Calculated properties

PBEsol gives a neutral native O interstitial in RuTiBa₂O₆ (space group P4/mmm, No. 123) (30-site supercell) (remark: doubtful) a spin polarization near the Fermi level of -0.17 %.
MACE-MPA-0 (machine-learned potential) predicts that In-site Tl in Ga₄InAu₃Ca₂ (space group P4̄m2, No. 115) (substituted fraction x = 1/4) has a substitution energy of 0.54 eV.
SCAN+rVV10 predicts that Al₁₅SiP₁₂As₄ (space group Imm2, No. 44) (remark: doubtful) has a largest local magnetic moment (spin contribution) of 0.050 μB.
BEEF-vdW predicts that ZrSe₂I₂ (space group P1̄, No. 2) has a harmonic average of the effective mass of holes over crystal directions of 1.392 m₀.
r2SCAN gives a neutral Ba vacancy (4-fold site) in GaAuBa₃ (space group Fmmm, No. 69) (30-site supercell, all Δμ = 0 relative to the elemental phases) a defect formation enthalpy ΔHf of 1.10 eV.
r2SCAN+SOC predicts that a (110) slab of AlInScY (space group F4̄3m, No. 216) (t_film = 12.5 Å) has an E_surf of 1.06 J m-2.
PET-OMat-S (machine-learned potential) predicts that a neutral Cr vacancy (site 1 of 2) in Cr5MnSi2 (space group P-4m2) (32-atom cell, from the pure elements) has a defect formation enthalpy ΔHf of 2.36 eV.
rVV10 predicts that a free-standing 2D crystal of InSb₅Se₄Te₅ (space group Cm, No. 8) (2 layers thick) (remark: doubtful) has an EA of 4.71 eV.
r2SCAN predicts that a (112̄0) slab of NiAs-type ScTe (t_film = 6.1 Å) has an E_surf of 0.79 J m-2.
r2SCAN-L predicts that Ta-site Sn in TaP (space group I4₁md, No. 109) (substituted fraction x = 1/18) has a calculated E_gap (HOMO-LUMO) of 0.000 eV.
HSE06 gives In2GeTe (space group I-42d) a calculated band gap Eg of 0.38 eV.
HSE06 gives a neutral Sc vacancy in ScAgSe2 (space group P-421m) (32-atom cell, from the pure elements) (remark: doubtful: it includes the strain energy of another functional's geometry) a defect formation enthalpy ΔHf of 7.15 eV.
WC gives Al₂GaInS₆ (space group R3, No. 146) (remark: doubtful: it includes the strain energy of another functional's geometry) an enthalpy of formation of -0.83 eV atom⁻¹.
HSE06 predicts that a neutral Y antisite on the Mg site in Y₂MgN (space group P6₃/mmc, No. 194) (32-site supercell, all Δμ = 0 relative to the elemental phases) (remark: doubtful: it includes the strain energy of another functional's geometry) has a defect formation enthalpy ΔHf of -0.03 eV.
LDA gives Cd2Sn2Se3Te (space group P4mm) a mean density of states in a window of roughly ±0.4 eV centred on EF of 0.206 states/eV per atom.
PBEsol+DMFT predicts that a slab cut parallel to the (0001) plane of NiBa₂F₆ (slab thickness of about 9 Å, indexed in the ordered cell, Ba atoms nearest the surface replaced with Pb) has a largest paramagnetic-state d-shell local moment at long times of 1.922 μB and a largest instantaneous d-shell moment m_inst of 1.942 μB.